DFT results

r2SCAN+rVV10 gives GaMe3 adsorbed on Si(111), with one Cl on each top Si atom (coverage 0.87 per nm², intact) a deformation energy of the substrate of 0.00 eV, a ΔE_def of the adsorbate of 0.01 eV, an interaction energy of the deformed adsorbate and surface of -0.39 eV and a ΔEc,nl on adsorption (nonlocal dispersion term) of -0.25 eV. r2SCAN+rVV10 predicts that H2O2 on O-capped TiN(111), one full O layer on the next layer's N sites (molecular adsorbate, areal density 1.08 nm⁻²) (remark: an idealized termination; at best metastable, as a reacted form is lower in r2SCAN+rVV10) has a deformation energy of the substrate of 0.41 eV, a ΔE_def of the adsorbate of 0.03 eV, an interaction energy of the deformed adsorbate and surface of -0.83 eV, a ΔEc,nl on adsorption (nonlocal dispersion term) of -0.16 eV, a change in zero-point energy upon adsorption of 0.08 eV and a highest normal-mode wavenumber of the adsorbate in the harmonic approximation of 3689 1/cm. r2SCAN+rVV10 gives RuO4 adsorbed on hydroxylated α-cristobalite SiO2(101) with 4.9 single Si–OH groups per nm² (molecular adsorbate, areal density 0.61 nm⁻²) a deformation energy of the substrate of 0.03 eV, a ΔE_def of the adsorbate of 0.00 eV, an interaction energy of the deformed adsorbate and surface of -0.48 eV, a ΔEc,nl on adsorption (nonlocal dispersion term) of -0.24 eV, a change in zero-point energy upon adsorption of 0.02 eV and a highest normal-mode wavenumber of the adsorbate in the harmonic approximation of 987 1/cm. r2SCAN+rVV10 gives H2S adsorbed on amorphous HfO2 with 6.7 F per nm² (molecular adsorbate, areal density 0.84 nm⁻²) (remark: one small patch, and a learned potential made the glass; the surface is metastable, as it has a lower form) a deformation energy of the substrate of 0.17 eV, a ΔE_def of the adsorbate of 0.00 eV, an interaction energy of the deformed adsorbate and surface of -1.06 eV, a ΔEc,nl on adsorption (nonlocal dispersion term) of -0.15 eV, a change in zero-point energy upon adsorption of 0.09 eV and a highest normal-mode wavenumber of the adsorbate in the harmonic approximation of 2690 1/cm. r2SCAN+rVV10 predicts that Ti(NMe2)4 adsorbed on a free monolayer of h-BN (molecular adsorbate, areal density 0.74 nm⁻²) has a deformation energy of the substrate of 0.00 eV, a ΔE_def of the adsorbate of 0.08 eV, an interaction energy of the deformed adsorbate and surface of -0.69 eV and a ΔEc,nl on adsorption (nonlocal dispersion term) of -0.49 eV. r2SCAN+rVV10 predicts that dicobalt hexacarbonyl tert-butylacetylene adsorbed on Ge(100)-(2×1), with one H on each dimer atom (coverage 0.78 per nm², intact) has a deformation energy of the substrate of 0.01 eV, a ΔE_def of the adsorbate of 0.01 eV, an interaction energy of the deformed adsorbate and surface of -0.65 eV and a ΔEc,nl on adsorption (nonlocal dispersion term) of -0.54 eV. r2SCAN+rVV10 predicts that HfCl4 on the bare NiAl(110) surface (molecular adsorbate, areal density 1.08 nm⁻²) has a deformation energy of the substrate of 0.18 eV, a ΔE_def of the adsorbate of 2.76 eV, an interaction energy of the deformed adsorbate and surface of -4.50 eV, a ΔEc,nl on adsorption (nonlocal dispersion term) of -0.62 eV, a change in zero-point energy upon adsorption of 0.01 eV and a highest normal-mode wavenumber of the adsorbate in the harmonic approximation of 309 1/cm. r2SCAN+rVV10 predicts that H2O on a hydroxylated hexagonal La2O3(0001) slab with 10.0 surface OH per nm² (molecular adsorbate, areal density 0.83 nm⁻²) (remark: one of several forms of this termination; the surface is metastable, as it has a lower form) has a deformation energy of the substrate of 0.28 eV, a ΔE_def of the adsorbate of 0.28 eV, an interaction energy of the deformed adsorbate and surface of -1.52 eV, a ΔEc,nl on adsorption (nonlocal dispersion term) of -0.12 eV, a change in zero-point energy upon adsorption of 0.05 eV and a highest normal-mode wavenumber of the adsorbate in the harmonic approximation of 3856 1/cm. r2SCAN+rVV10 predicts that TiCl4 on the bare MgO(100) surface (molecular adsorbate, areal density 0.71 nm⁻²) (remark: a bond of the surface opens) has a deformation energy of the substrate of 1.56 eV, a ΔE_def of the adsorbate of 2.70 eV, an interaction energy of the deformed adsorbate and surface of -6.57 eV, a ΔEc,nl on adsorption (nonlocal dispersion term) of -0.46 eV, a change in zero-point energy upon adsorption of 0.04 eV and a highest normal-mode wavenumber of the adsorbate in the harmonic approximation of 749 1/cm. r2SCAN+rVV10 predicts that HNEtMe adsorbed on bare Ru(0001) (molecular adsorbate, areal density 0.99 nm⁻²) has a deformation energy of the substrate of 0.06 eV, a ΔE_def of the adsorbate of 0.11 eV, an interaction energy of the deformed adsorbate and surface of -1.80 eV and a ΔEc,nl on adsorption (nonlocal dispersion term) of -0.50 eV. r2SCAN+rVV10 gives GaEt3 adsorbed on a free sheet of graphene (molecular adsorbate, areal density 0.77 nm⁻²) a deformation energy of the substrate of 0.00 eV, a ΔE_def of the adsorbate of 0.01 eV, an interaction energy of the deformed adsorbate and surface of -0.70 eV and a ΔEc,nl on adsorption (nonlocal dispersion term) of -0.45 eV. r2SCAN+rVV10 gives O3(ads) on clean Cu(100) (molecular adsorbate, areal density 0.99 nm⁻²) (remark: at best metastable, as a reacted form is lower in r2SCAN+rVV10) a deformation energy of the substrate of 0.15 eV, a ΔE_def of the adsorbate of 1.24 eV, an interaction energy of the deformed adsorbate and surface of -5.09 eV, a ΔEc,nl on adsorption (nonlocal dispersion term) of -0.23 eV, a change in zero-point energy upon adsorption of 0.03 eV and a highest normal-mode wavenumber of the adsorbate in the harmonic approximation of 820 1/cm. r2SCAN+rVV10 predicts that SiMe3(OMe) adsorbed on β-Si3N4(0001) with 6.0 F and 6.0 NH per nm² (molecular adsorbate, areal density 0.67 nm⁻²) has a deformation energy of the substrate of 0.02 eV, a ΔE_def of the adsorbate of 0.07 eV, an interaction energy of the deformed adsorbate and surface of -0.61 eV and a ΔEc,nl on adsorption (nonlocal dispersion term) of -0.35 eV. r2SCAN+rVV10 gives Mo(CO)6 on clean amorphous InGaZnO4 (molecular adsorbate, areal density 0.86 nm⁻²) (remark: one small patch, and a learned potential made the glass) a deformation energy of the substrate of 0.06 eV, a ΔE_def of the adsorbate of 0.06 eV, an interaction energy of the deformed adsorbate and surface of -1.18 eV and a ΔEc,nl on adsorption (nonlocal dispersion term) of -0.54 eV. r2SCAN+rVV10 gives HfCl4 on wurtzite ZnO(0001) fluorinated with 5.6 nm⁻² bridging F (molecular adsorbate, areal density 0.92 nm⁻²) (remark: the slab has an unscreened polarization field; a bond of the surface opens) a deformation energy of the substrate of 2.32 eV, a ΔE_def of the adsorbate of 1.48 eV, an interaction energy of the deformed adsorbate and surface of -6.79 eV, a ΔEc,nl on adsorption (nonlocal dispersion term) of -0.44 eV, a change in zero-point energy upon adsorption of 0.02 eV and a highest normal-mode wavenumber of the adsorbate in the harmonic approximation of 374 1/cm. r2SCAN+rVV10 predicts that EtOH adsorbed on AlN(0001), with NH2 on three in four of the top Al atoms and NH3 on the rest (molecular adsorbate, areal density 1.00 nm⁻²) (remark: the slab has an unscreened polarization field) has a deformation energy of the substrate of 0.06 eV, a ΔE_def of the adsorbate of 0.01 eV, an interaction energy of the deformed adsorbate and surface of -0.55 eV and a ΔEc,nl on adsorption (nonlocal dispersion term) of -0.18 eV. r2SCAN+rVV10 predicts that BuPO3H2 adsorbed on bare monoclinic WO3(001) (coverage 0.92 per nm², intact) has a deformation energy of the substrate of 0.52 eV, a ΔE_def of the adsorbate of 0.24 eV, an interaction energy of the deformed adsorbate and surface of -3.23 eV and a ΔEc,nl on adsorption (nonlocal dispersion term) of -0.63 eV. r2SCAN+rVV10 predicts that SiMe2(NMe2)2 adsorbed on bare RuAl(110) (molecular adsorbate, areal density 1.00 nm⁻²) has a deformation energy of the substrate of 0.27 eV, a ΔE_def of the adsorbate of 0.90 eV, an interaction energy of the deformed adsorbate and surface of -2.74 eV and a ΔEc,nl on adsorption (nonlocal dispersion term) of -0.84 eV. r2SCAN+rVV10 predicts that SiMe3(NHSiMe3) adsorbed on bare Ir(111) (coverage 0.98 per nm², intact) (remark: at best metastable, as a reacted form is lower in r2SCAN+rVV10) has a deformation energy of the substrate of 0.00 eV, a ΔE_def of the adsorbate of 0.09 eV, an interaction energy of the deformed adsorbate and surface of -1.04 eV and a ΔEc,nl on adsorption (nonlocal dispersion term) of -0.76 eV. r2SCAN+rVV10 gives TaF5 on clean NiSi(010) (Pnma setting, b the shortest axis) (molecular adsorbate, areal density 0.89 nm⁻²) (remark: partly dissociated, with a bond stretched by over 18%; the thin slab distorts; at best metastable, as a reacted form is lower in r2SCAN+rVV10) a deformation energy of the substrate of 0.23 eV, a ΔE_def of the adsorbate of 3.01 eV, an interaction energy of the deformed adsorbate and surface of -4.82 eV, a ΔEc,nl on adsorption (nonlocal dispersion term) of -0.43 eV, a change in zero-point energy upon adsorption of 0.01 eV and a highest normal-mode wavenumber of the adsorbate in the harmonic approximation of 706 1/cm. r2SCAN+rVV10 gives Ta(NtBu)(NEt2)3 adsorbed on bare anatase TiO2(101) (molecular adsorbate, areal density 0.52 nm⁻²) a deformation energy of the substrate of 0.97 eV, a ΔE_def of the adsorbate of 1.73 eV, an interaction energy of the deformed adsorbate and surface of -4.40 eV and a ΔEc,nl on adsorption (nonlocal dispersion term) of -1.23 eV. r2SCAN+rVV10 predicts that H2S(ads) on clean W(110) (molecular adsorbate, areal density 0.88 nm⁻²) (remark: at best metastable, as a reacted form is lower in r2SCAN+rVV10) has a deformation energy of the substrate of 0.10 eV, a ΔE_def of the adsorbate of 0.02 eV, an interaction energy of the deformed adsorbate and surface of -1.53 eV, a ΔEc,nl on adsorption (nonlocal dispersion term) of -0.25 eV, a change in zero-point energy upon adsorption of 0.10 eV and a highest normal-mode wavenumber of the adsorbate in the harmonic approximation of 2431 1/cm. r2SCAN+rVV10 predicts that amorphous Al2O3 bearing 7.2 OH per nm², with adsorbed Cr(CO)6 (molecular adsorbate, areal density 0.90 nm⁻²) (remark: one small patch, and a learned potential made the glass; the surface is metastable, as it has a lower form; a bond of the surface opens) has a deformation energy of the substrate of 0.04 eV, a ΔE_def of the adsorbate of 0.03 eV, an interaction energy of the deformed adsorbate and surface of -0.87 eV and a ΔEc,nl on adsorption (nonlocal dispersion term) of -0.43 eV. r2SCAN+rVV10 gives SF6 adsorbed on bare bixbyite-structured In2O3(111) (molecular adsorbate, areal density 0.56 nm⁻²) a deformation energy of the substrate of 0.00 eV, a ΔE_def of the adsorbate of 0.02 eV, an interaction energy of the deformed adsorbate and surface of -0.46 eV and a ΔEc,nl on adsorption (nonlocal dispersion term) of -0.27 eV.